- tusionite (MnSn(BO3)2): r2SCAN+U shifted to the HSE06 gap direct absorption edge (α = 1 μm⁻¹) 4.68 eV, calculated E_onset − Eg 0.54 eV, direct absorption edge (α = 10 μm⁻¹) 5.59 eV, α_dir(589 nm) 0.00 per μm, η_max of an ideal 0.5 μm thick solar cell (direct transitions only) 0.0 %
- monoclinic MgMnCm2O6 [P2_1/c]: r2SCAN+U shifted to the HSE06 gap direct absorption edge (α = 1 μm⁻¹) 3.90 eV, calculated E_onset − Eg 0.07 eV, direct absorption edge (α = 10 μm⁻¹) 4.08 eV, α_dir(589 nm) 0.00 per μm, η_max of an ideal 0.5 μm thick solar cell (direct transitions only) 0.1 %
- triclinic C18H12BrN5O [P-1]: r2SCAN+rVV10 shifted to the HSE06 gap direct absorption edge (α = 1 μm⁻¹) 4.18 eV, calculated E_onset − Eg 0.06 eV, direct absorption edge (α = 10 μm⁻¹) 4.21 eV, α_dir(589 nm) 0.00 per μm, η_max of an ideal 0.5 μm thick solar cell (direct transitions only) 0.0 %
- orthorhombic K2ZrTiO5 [Cmc2_1]: r2SCAN shifted to the HSE06 gap direct absorption edge (α = 1 μm⁻¹) 5.35 eV, calculated E_onset − Eg 0.03 eV, direct absorption edge (α = 10 μm⁻¹) 5.58 eV, α_dir(589 nm) 0.00 per μm, η_max of an ideal 0.5 μm thick solar cell (direct transitions only) 0.0 %
- triclinic C16H28N2O16S2 [P-1]: r2SCAN+rVV10 shifted to the HSE06 gap direct absorption edge (α = 1 μm⁻¹) 4.13 eV, calculated E_onset − Eg 0.10 eV, direct absorption edge (α = 10 μm⁻¹) 4.25 eV, α_dir(589 nm) 0.00 per μm, η_max of an ideal 0.5 μm thick solar cell (direct transitions only) 0.0 %
- monoclinic CsCu2IBrCl [P2_1/m]: r2SCAN+rVV10 shifted to the HSE06 gap direct absorption edge (α = 1 μm⁻¹) 3.76 eV, calculated E_onset − Eg 0.33 eV, direct absorption edge (α = 10 μm⁻¹) 4.56 eV, α_dir(589 nm) 0.00 per μm, η_max of an ideal 0.5 μm thick solar cell (direct transitions only) 0.7 %
- Eu2B5O9(OH)·H2O [P1]: r2SCAN shifted to the HSE06 gap direct absorption edge (α = 1 μm⁻¹) 3.90 eV, calculated E_onset − Eg 0.81 eV, direct absorption edge (α = 10 μm⁻¹) 4.31 eV, α_dir(589 nm) 0.00 per μm, η_max of an ideal 0.5 μm thick solar cell (direct transitions only) 1.0 %
- monoclinic C6H14F2MoN2O4 [C2/c]: r2SCAN+rVV10 shifted to the HSE06 gap direct absorption edge (α = 1 μm⁻¹) 4.39 eV, calculated E_onset − Eg 0.03 eV, direct absorption edge (α = 10 μm⁻¹) 4.74 eV, α_dir(589 nm) 0.00 per μm, η_max of an ideal 0.5 μm thick solar cell (direct transitions only) 0.0 %
- orthorhombic C4H4AgN3O2 [Pca2_1]: r2SCAN+rVV10 shifted to the HSE06 gap direct absorption edge (α = 1 μm⁻¹) 5.21 eV, calculated E_onset − Eg 0.01 eV, direct absorption edge (α = 10 μm⁻¹) 5.43 eV, α_dir(589 nm) 0.00 per μm, η_max of an ideal 0.5 μm thick solar cell (direct transitions only) 0.0 %
- monoclinic CuMgGe2O6 [C2/c]: r2SCAN shifted to the HSE06 gap direct absorption edge (α = 1 μm⁻¹) 3.96 eV, calculated E_onset − Eg 0.24 eV, direct absorption edge (α = 10 μm⁻¹) 4.81 eV, α_dir(589 nm) 0.00 per μm, η_max of an ideal 0.5 μm thick solar cell (direct transitions only) 0.0 %
- trigonal NaYMnBr6 [P-31c]: r2SCAN+U+rVV10 shifted to the HSE06 gap direct absorption edge (α = 1 μm⁻¹) 4.87 eV, calculated E_onset − Eg 0.10 eV, direct absorption edge (α = 10 μm⁻¹) 5.36 eV, α_dir(589 nm) 0.00 per μm, η_max of an ideal 0.5 μm thick solar cell (direct transitions only) 0.0 %
- monoclinic YAtCl2 [C2/m]: r2SCAN+rVV10 shifted to the HSE06 gap direct absorption edge (α = 1 μm⁻¹) 4.14 eV, calculated E_onset − Eg 0.29 eV, direct absorption edge (α = 10 μm⁻¹) 4.25 eV, α_dir(589 nm) 0.00 per μm, η_max of an ideal 0.5 μm thick solar cell (direct transitions only) 0.0 %
- orthorhombic AgSbSiO5 [Pnna]: r2SCAN shifted to the HSE06 gap direct absorption edge (α = 1 μm⁻¹) 4.53 eV, calculated E_onset − Eg 0.93 eV, direct absorption edge (α = 10 μm⁻¹) 5.88 eV, α_dir(589 nm) 0.00 per μm, η_max of an ideal 0.5 μm thick solar cell (direct transitions only) 0.1 %
- monoclinic RbCeO(AsO4) [C2/c]: r2SCAN shifted to the HSE06 gap direct absorption edge (α = 1 μm⁻¹) 4.36 eV, calculated E_onset − Eg 0.41 eV, direct absorption edge (α = 10 μm⁻¹) 4.54 eV, α_dir(589 nm) 0.00 per μm, η_max of an ideal 0.5 μm thick solar cell (direct transitions only) 0.0 %
- trigonal Rb2NaIrBr6 [P-3m1]: r2SCAN+rVV10 shifted to the HSE06 gap direct absorption edge (α = 1 μm⁻¹) 3.36 eV, calculated E_onset − Eg 0.32 eV, direct absorption edge (α = 10 μm⁻¹) 4.55 eV, α_dir(589 nm) 0.00 per μm, η_max of an ideal 0.5 μm thick solar cell (direct transitions only) 1.9 %
- TlSrSmBr6 [P-31c]: r2SCAN+rVV10 shifted to the HSE06 gap (remark: 4f levels left out) direct absorption edge (α = 1 μm⁻¹) 4.73 eV, calculated E_onset − Eg 0.28 eV, direct absorption edge (α = 10 μm⁻¹) 4.92 eV, α_dir(589 nm) 0.00 per μm, η_max of an ideal 0.5 μm thick solar cell (direct transitions only) 0.0 %
- trigonal Ba3Lu2UO9 [P-3m1]: r2SCAN shifted to the HSE06 gap direct absorption edge (α = 1 μm⁻¹) 4.43 eV, calculated E_onset − Eg 0.94 eV, direct absorption edge (α = 10 μm⁻¹) 4.82 eV, α_dir(589 nm) 0.00 per μm, η_max of an ideal 0.5 μm thick solar cell (direct transitions only) 0.2 %
- monoclinic CsRbTlCl3 [P2_1/m]: r2SCAN+rVV10 shifted to the HSE06 gap direct absorption edge (α = 1 μm⁻¹) 4.39 eV, calculated E_onset − Eg 0.03 eV, direct absorption edge (α = 10 μm⁻¹) 4.40 eV, α_dir(589 nm) 0.00 per μm, η_max of an ideal 0.5 μm thick solar cell (direct transitions only) 0.0 %
- monoclinic Ca2MgBr6 [C2/m]: r2SCAN+rVV10 shifted to the HSE06 gap direct absorption edge (α = 1 μm⁻¹) 5.58 eV, calculated E_onset − Eg 0.19 eV, direct absorption edge (α = 10 μm⁻¹) 6.27 eV, α_dir(589 nm) 0.00 per μm, η_max of an ideal 0.5 μm thick solar cell (direct transitions only) 0.0 %
- monoclinic KTl2NpBr6 [P2_1/c]: r2SCAN+rVV10 shifted to the HSE06 gap direct absorption edge (α = 1 μm⁻¹) 4.52 eV, calculated E_onset − Eg 0.82 eV, direct absorption edge (α = 10 μm⁻¹) 4.90 eV, α_dir(589 nm) 0.00 per μm, η_max of an ideal 0.5 μm thick solar cell (direct transitions only) 0.1 %
- FrTlMnCl4 [P21/m]: r2SCAN+U+rVV10 shifted to the HSE06 gap direct absorption edge (α = 1 μm⁻¹) 4.76 eV, calculated E_onset − Eg 0.07 eV, direct absorption edge (α = 10 μm⁻¹) 5.26 eV, α_dir(589 nm) 0.00 per μm, η_max of an ideal 0.5 μm thick solar cell (direct transitions only) 0.0 %
- C14H18Cl2N2Pd [P-1]: r2SCAN+rVV10 shifted to the HSE06 gap direct absorption edge (α = 1 μm⁻¹) 4.46 eV, calculated E_onset − Eg 0.35 eV, direct absorption edge (α = 10 μm⁻¹) 5.30 eV, α_dir(589 nm) 0.00 per μm, η_max of an ideal 0.5 μm thick solar cell (direct transitions only) 0.0 %
- rhombohedral La3Cd2Sb3O14 [R-3m]: r2SCAN shifted to the HSE06 gap direct absorption edge (α = 1 μm⁻¹) 4.56 eV, calculated E_onset − Eg 0.86 eV, direct absorption edge (α = 10 μm⁻¹) 5.11 eV, α_dir(589 nm) 0.00 per μm, η_max of an ideal 0.5 μm thick solar cell (direct transitions only) 0.0 %
- tetragonal KSr2BiF8 [I4/mmm]: r2SCAN shifted to the HSE06 gap + SOC direct absorption edge (α = 1 μm⁻¹) 6.02 eV, calculated E_onset − Eg 0.12 eV, direct absorption edge (α = 10 μm⁻¹) 6.02 eV, α_dir(589 nm) 0.00 per μm, η_max of an ideal 0.5 μm thick solar cell (direct transitions only) 0.0 %
- tetragonal CsNa2Ca2F7 [I4/mmm]: r2SCAN shifted to the HSE06 gap direct absorption edge (α = 1 μm⁻¹) 8.97 eV, calculated E_onset − Eg 0.23 eV, direct absorption edge (α = 10 μm⁻¹) 9.67 eV, α_dir(589 nm) 0.00 per μm, η_max of an ideal 0.5 μm thick solar cell (direct transitions only) 0.0 %
- rhombohedral WMoF6 [R-3]: r2SCAN+U shifted to the HSE06 gap direct absorption edge (α = 1 μm⁻¹) 3.38 eV, calculated E_onset − Eg 0.18 eV, direct absorption edge (α = 10 μm⁻¹) 3.60 eV, α_dir(589 nm) 0.00 per μm, η_max of an ideal 0.5 μm thick solar cell (direct transitions only) 1.7 %
- orthorhombic Cs3MnO4 [Imm2]: r2SCAN+U shifted to the HSE06 gap direct absorption edge (α = 1 μm⁻¹) 3.79 eV, calculated E_onset − Eg 0.02 eV, direct absorption edge (α = 10 μm⁻¹) 3.96 eV, α_dir(589 nm) 0.00 per μm, η_max of an ideal 0.5 μm thick solar cell (direct transitions only) 0.3 %
- Ce(SH)2Br [P21/m]: r2SCAN shifted to the HSE06 gap direct absorption edge (α = 1 μm⁻¹) 4.30 eV, calculated E_onset − Eg 0.73 eV, direct absorption edge (α = 10 μm⁻¹) 5.58 eV, α_dir(589 nm) 0.00 per μm, η_max of an ideal 0.5 μm thick solar cell (direct transitions only) 0.2 %
- monoclinic Na2SrThCl8 [P2/m]: r2SCAN+rVV10 shifted to the HSE06 gap direct absorption edge (α = 1 μm⁻¹) 5.61 eV, calculated E_onset − Eg 0.39 eV, direct absorption edge (α = 10 μm⁻¹) 6.48 eV, α_dir(589 nm) 0.00 per μm, η_max of an ideal 0.5 μm thick solar cell (direct transitions only) 0.0 %
- Ba3MgTa2O9 [P-3m1]: r2SCAN shifted to the HSE06 gap direct absorption edge (α = 1 μm⁻¹) 5.22 eV, calculated E_onset − Eg 0.34 eV, direct absorption edge (α = 10 μm⁻¹) 5.57 eV, α_dir(589 nm) 0.00 per μm, η_max of an ideal 0.5 μm thick solar cell (direct transitions only) 0.0 %
- Gd4B4O11F2 [C2/c]: r2SCAN shifted to the HSE06 gap direct absorption edge (α = 1 μm⁻¹) 7.25 eV, calculated E_onset − Eg 0.16 eV, direct absorption edge (α = 10 μm⁻¹) 7.48 eV, α_dir(589 nm) 0.00 per μm, η_max of an ideal 0.5 μm thick solar cell (direct transitions only) 0.0 %
- monoclinic CsAlBP2O8(OH) [P2_1/c]: r2SCAN shifted to the HSE06 gap direct absorption edge (α = 1 μm⁻¹) 8.05 eV, calculated E_onset − Eg 0.85 eV, direct absorption edge (α = 10 μm⁻¹) 9.44 eV, α_dir(589 nm) 0.00 per μm, η_max of an ideal 0.5 μm thick solar cell (direct transitions only) 0.0 %